Calculated properties

Within DFT (PBE), CsSbCl6 (space group R-3) is found to have a calculated E_gap of 1.87 eV.